- LaRuIrAsSi (No. 99), 2:2 superlattice: r2SCAN formation energy per atom -0.96 eV/atom
- TaFe4Zn (F-43m): HSE06 (remark: doubtful: it includes the strain energy of another functional's geometry) formation energy per atom 0.20 eV/atom
- SrMgBi (No. 139): PBEsol+D3 (remark: doubtful: it includes the strain energy of another functional's geometry) formation energy per atom -0.73 eV/atom
- NbIr3 (No. 194): HSE06 (remark: doubtful: it includes the strain energy of another functional's geometry) formation energy per atom -0.80 eV/atom
- FrZnAs (No. 187): r²SCAN-L formation energy per atom -0.49 eV/atom
- HgRu2P (No. 63): BEEF-vdW (remark: doubtful: it includes the strain energy of another functional's geometry) formation energy per atom -0.09 eV/atom
- barium digermanide (No. 164): SevenNet-l3i5 (machine-learned potential) formation energy per atom -0.53 eV/atom
- Mg2Y3Al (No. 164): r2SCAN formation energy per atom -0.26 eV/atom